Simulation summary

crystal, space group, system, functional, remark, defect formation energy [eV]
ordered Ga0.75Al0.25Sb, P-4m2, "neutral Sb vacancy (VSb) (next to 2 Al and 2 Ga), 32-atom supercell, referenced to the pure elements", N12, doubtful: it includes the strain energy of another functional's geometry, 3.31
Nb1 Se6 Te2 W3, P3m1, "neutral Nb-on-Te antisite (NbTe) (site 1 of 2), 36-atom supercell, referenced to the pure elements", r²SCAN+rVV10, -, 2.67
HfNi6Sb, P4/mmm, "neutral Sb vacancy, 32-atom cell, from the pure elements", r2SCAN meta-GGA, -, 2.37
In3 Pt1 Ti12, P4/mmm, "neutral In vacancy (VIn) (site 2 of 2), 32-atom supercell, referenced to the pure elements", r²SCAN+rVV10, -, 3.96
Sr2Ag4ZnAl3, P-4m2, "neutral Sr vacancy, 40-atom cell, from the pure elements", mBEEF, doubtful: it includes the strain energy of another functional's geometry, 3.12
Au1 Ba2 Ca1, R3m, "neutral interstitial O atom (O_i), 28-atom supercell, referenced to the pure elements", BEEF-vdW, doubtful: it includes the strain energy of another functional's geometry, -5.56
Cu1 Rh2 Zr1, Fm-3m, "neutral Cu vacancy (VCu), 32-atom supercell, referenced to the pure elements", PET-MAD-S 1.6 (machine-learned potential), -, 1.48
Al1 C1 Hf3 N1, P-3m1, "neutral Hf self-interstitial (Hf_i), 48-atom supercell, referenced to the pure elements", MACE-MPA-0 (machine-learned potential), -, 1.65
langasite Ba3Fe3Si2TaO14, -, "neutral O vacancy (VO) (site 1 of 3), 46-atom supercell, referenced to the pure elements", DFT (PBEsol), not the ground state, 5.36
Pd3 Te2, R32, "neutral Pd vacancy (VPd), Pd-rich limit, 35-atom supercell", DFT (PBEsol), -, 1.08
Au6 Pd1, P4/mmm, "neutral Pd self-interstitial (Pd_i), Au-rich limit, 28-atom supercell", r²SCAN+D3(BJ)-ATM, -, -0.74
Na2LiTlCl6, R3, "neutral Na vacancy (site 1 of 2), 40-atom cell, from the pure elements", DFT (PBEsol), doubtful: the cell's symmetry or starting geometry may have kept it from a lower structure, 5.05
Ba1 Ca1 Ge2 Rh2, P4mm, "neutral Rh-on-Ge antisite (RhGe) (site 1 of 2), 24-atom supercell, referenced to the pure elements", r²SCAN+SOC, doubtful: it includes the strain energy of another functional's geometry, 1.91
Al1 O6 Y3, R-3, "neutral interstitial Li atom (Li_i), 40-atom supercell, referenced to the pure elements", TM, doubtful: it includes the strain energy of another functional's geometry, 1.70
Mo9 Ni1 Si6, C2, "neutral Mo vacancy (VMo) (6-fold site), 32-atom supercell, referenced to the pure elements", r²SCAN+SOC, doubtful: it includes the strain energy of another functional's geometry, 0.59
FeCo5Ni12, Cmmm, "neutral Co vacancy (site 3 of 3), 36-atom cell, from the pure elements", BEEF-vdW, doubtful: it includes the strain energy of another functional's geometry, 1.30